Computed values

At the PBEsol level, Y2MnGa3(10-10) (space group #194) (4.8 Å thick layer) shows a workfunction of 3.07 eV.
At the PBEsol level, Ni6SnTeSe(100) (space group #107) (5.6 Å thick layer) (remark: doubtful: the cells may differ in a second way, such as a distortion that only some of them made, so their differences needn't come from the stated change) shows a workfunction of 4.58 eV.
According to r²SCAN, a slab model of the (111) surface of Cu3Sn (roughly 9 angstroms thick) has a workfunction of 4.67 eV.
According to PBEsol, the (110) surface of Y2ZrSb3 (space group I4/mmm) (12.0 Å film) has a workfunction of 3.89 eV.
According to v2-sregTM, a (100) film of Pt2Ag5 (about 9 Å thick ({310} on the underlying cubic axes)) has a workfunction of 4.97 eV.
At the mBEEF level, WAl(001) (space group #227) (10.9 Å thick layer) shows a workfunction of 4.17 eV.
At the r²SCAN level, the (101) surface of CaZr4Zn5 (space group P4/mmm) (6.6 Å film) shows a workfunction of 3.67 eV.
According to r2SCAN+rVV10, a 2D slab of Co3NiO8 (space group #166) (layer count 1) has a workfunction of 8.15 eV.
According to HSE06, the (100) surface of Ti2VSi2Ge (space group Cmmm) (10.6 Å film) has a workfunction of 4.08 eV.
According to r2SCAN+rVV10, WMoCrC3(11-20) (space group #156) (7.1 Å thick layer) has a workfunction of 4.52 eV.
According to HISS, ZrCuGe(001) (space group #62) (3.7 Å thick layer) has a workfunction of 3.37 eV.
According to rMS-RPBEl, Ta2Ru3(110) (space group #139) (4.5 Å thick layer) has a workfunction of 4.30 eV.
At the MS1 level, Ta2Pd(100) (space group #129) (8.2 Å thick layer) shows a workfunction of 3.90 eV.
According to PBEsol, Zr4AuAg(110) (space group #123) (6.9 Å thick layer) has a workfunction of 3.81 eV.
At the HSE06+D3(BJ) level, a 2D slab of Ta5Te2 (space group #139) (2 layers thick) (remark: doubtful) shows a workfunction of 3.84 eV.
According to PBEsol, ScWO4(010) (space group #65) (3.5 Å thick layer) has a workfunction of 3.74 eV.
At the BEEF-vdW level, a (110) film of SrLa4Ag5 (about 8 Å thick) shows a workfunction of 3.13 eV.
At the MS-B86bl level, the (100) surface of SrAg3Ga (space group I4mm) (4.7 Å film) shows a workfunction of 3.28 eV.
According to WC, the (10-10) surface of BaSr (space group P-3m1) (3.7 Å film) has a workfunction of 2.39 eV.
According to PBEsol, the (001) surface of BaAuGe2 (space group Cmcm) (4.5 Å film) has a workfunction of 3.22 eV.
At the r²SCAN level, a (010) film of Mn2Ag2AlS6 (about 10 Å thick (on the ordered crystal's own axes), with Se for the outermost S) shows a workfunction of 5.51 eV.
According to r2SCAN+D3(BJ)-ATM+SOC, ZrNb3N4(11-20) (space group #187) (4.5 Å thick layer) has a workfunction of 3.86 eV.
According to MGGAC, the (10-10) surface of Hf4CN3 (space group P-3m1) (13.6 Å film) has a workfunction of 3.62 eV.
According to r²SCAN, Ti4CrPd3(110) (space group #123) (8.3 Å thick layer) (remark: doubtful) has a workfunction of 4.18 eV.
At the r²SCAN level, TaNb2Co9(0001) (space group #166) (12.3 Å thick layer) shows a workfunction of 4.87 eV.
According to HSE06, Pt2Ni8Ga(001) (space group #12) (10.9 Å thick layer) has a workfunction of 4.48 eV.
According to HSE06, V4InC2Sb(11-20) (space group #187) (6.1 Å thick layer) has a workfunction of 4.13 eV.
At the SOGGA level, a (10-11) film of Ti2Ta (about 9 Å thick, with Hf for the outermost Ti) shows a workfunction of 4.46 eV.
According to HSE06, a slab model of the (110) surface of Ti3V (ca. 11 Å thick, outermost titanium exchanged for zirconium) has a workfunction of 2.91 eV.
According to r2SCAN+rVV10, NiCuTe(001) (space group #129) (5.8 Å thick layer) has a workfunction of 4.51 eV.
At the HISS level, RuIr2Co(110) (space group #123) (3.8 Å thick layer) (remark: doubtful) shows a workfunction of 4.91 eV.
At the PBEsol level, CaMnSb2(100) (space group #129) (10.7 Å thick layer) (remark: not the ground state) shows a workfunction of 4.04 eV.